DFT results

Within r2SCAN+rVV10, the reaction NH* → N* + H* (decomposition of an adsorbed fragment; the group's H moves to a surface Ge atom that is bonded to its site) bridging neighbouring atoms of two dimers in one row (Si and Si) on otherwise clean pseudomorphic Si$_{0.5}$Ge$_{0.5}$(001)-2×1 on Si (−2.0% in-plane strain) (periodic surface cell, 2.36 nm²) (remark: this method missed its lab check on barriers; one random arrangement of the alloy; the surface rearranged as it relaxed) is found to have a forward activation energy of 2.04 eV and a backward reaction barrier of 1.42 eV.
Within HSE06-D3(BJ)//r2SCAN+rVV10, the etch step (*Ge)3Ge(CH3) + HCl(g) → (*Ge)2GeCl(CH3) + *GeH (HCl breaking the Ge-Ge back bond) on Ge(111) with one H on each top Ge atom (1.25 nm^2 surface supercell) (remark: r2SCAN+rVV10 missed its lab check on barriers; a lower path may exist) is found to have an intrinsic activation energy (relative to the adsorbed reactant) of 1.89 eV, a saddle-point energy relative to the separated reactants of 1.69 eV, a backward reaction barrier of 1.19 eV and a highest overall barrier between any state and a later state on the energy profile of 1.89 eV.
Within ωB97M-V//r2SCAN+rVV10, the reaction In(CH3)3(g) + NH2* → NH(In(CH3)2)* + CH4(g) (exchange with a surface group; the two bonds swap partners) at a surface Al atom on H-terminated AlN(0001) apart from the reaction site (θ_H = 0.75 ML, neighbouring Al site occupied by H, cell area 1.00 nm²) (remark: not checked against measurements; a lower path may exist; other bonds change too; the surface rearranged as it relaxed) is found to have an E$_{act}$, measured from the start of the reaction coordinate of 2.40 eV, a ΔE$_{TS}$ with reactants at infinite separation as reference of 0.40 eV and an E$_b$,rev referenced to the adsorbed products of 2.74 eV.
The reaction PH3(g) → PH2* + H* (dissociative adsorption; PH2 goes to the Ga atom and H to the As atom) at two bonded surface atoms (bare Ga and bare As) on clean GaAs(110) surface under +3.0% in-plane strain (periodic surface cell, 1.44 nm²) was studied in RPBE//r2SCAN+rVV10 (remark: r2SCAN+rVV10 missed its lab check on barriers), where its activation barrier from the adsorbed state equals 1.25 eV, its ΔE$_{TS}$ with reactants at infinite separation as reference equals 1.04 eV and its backward reaction barrier equals 1.10 eV.
Within r2SCAN+rVV10, the reaction AlMe2Cl → AlMeCl* + Me* (dissociative adsorption) on bare m-HfO$_2$(-111) (slab area 1.31 nm² per cell) (remark: this method missed its lab check on barriers; a higher saddle may lie on the way; other bonds change too) is found to have an E$_a$ (from the adsorbed state) of 0.74 eV, a saddle-point energy relative to the reactant asymptote of -2.23 eV and a ΔE‡_rev of 0.12 eV.
The reaction Si-H + CH3OH → Si-OCH3 + H2 of one molecule with one Si-H bond in silicon (amorphous, hydrogenated, 10 at.% H, cell formula H$_{12}$Si$_{108}$) (single Si–H bond (1.5 Å) chosen for a low TS energy, attacked Si with neighbours H at 1.50, Si at 2.32, Si at 2.36, Si at 2.37 Å, leaving H with 1 Si neighbours) was studied in r2SCAN+rVV10 (remark: barely checked against measurements; a learned potential made the glass; other bonds change too; probably about 0.2 eV too low, to judge by coupled cluster on molecules; includes the molecule's move from another atom, where it may react more easily), where its E$_{act}$ with respect to the molecule's most favorable state next to the bond equals 1.55 eV.
The reaction SH* → S* + H* (decomposition of an adsorbed fragment; the group's H moves to a surface As atom that is three or more bonds from its site, and its S atom bonds to a surface Al atom that is two bonds from its site) at two bonded surface atoms (Al-SH and As-H) on otherwise adsorbate-free AlAs(110) (slab area 1.36 nm² per cell) was studied in RPBE//r2SCAN+rVV10 (remark: r2SCAN+rVV10 missed its lab check on barriers; the products lie above the transition state; the saddle covers only part of the step), where its activation energy E$_a$ equals 0.56 eV.
The etch step H(g) → H (on its neighbour C), with the surface's C-C parted (the first reaction of H• near the C-C back bond of (*C)2(*CH)CH) on dimerized diamond(100)-(2×1) surface with a full monolayer of H, one per dimer atom (1.01 nm^2 surface supercell) was studied in RPBE//r2SCAN+rVV10 (remark: r2SCAN+rVV10 missed its lab check on barriers; another bond may react more easily; semilocal DFT tends to lower or remove radicals' barriers), where its intrinsic activation energy (relative to the adsorbed reactant) equals 1.52 eV, its saddle-point energy relative to the separated reactants equals 1.61 eV, its backward reaction barrier equals 0.78 eV and its highest overall barrier between any state and a later state on the energy profile equals 1.61 eV.